[PET-OMAD-S (machine-learned potential)] BaPdZnAl [R3m], (11-20) surface, 10.9 Å film: surface energy = 0.9 J/m2
[PET-OMat-S (machine-learned potential)] YMnFeSi2 [I-4m2]: mean atomic volume = 15 Å3/atom
[r2SCAN] Ba3Al5 [P63/mmc], V_Al^{×} defect (10-fold site), 32-atom cell: mean radial displacement of the defect's first coordination shell (positive outward) = -0.054 angstrom, maximum change in position of a host atom = 0.354 angstrom
[PET-OMat-S (machine-learned potential)] InGa3 [I4/mmm] (remark: without LO-TO splitting): highest-frequency Γ mode without LO–TO splitting = 144 1/cm
[r2SCAN] TaPd8 (100) [I4/mmm], 8.2 Å film: surface energy = 2.0 J/m2
[HISS+SOC] MgSn2O3 [Pmm2], sheet, 2 layers (remark: doubtful): valence band maximum below the vacuum level = 3.7 eV
[PBEsol] TiMn2Pt3 (010) [Cmmm], 11.8 Å film (remark: not the ground state): nearest-neighbor distance averaged over all atoms = 2.645 angstrom, film thickness t from the outermost nuclear positions = 10.27 angstrom, shortest interatomic distance = 2.612 angstrom
[HSE06] Mg2LaZn4 [I4/mmm]: average DOS within approximately ±0.4 eV of the Fermi level = 0.382 states/eV per atom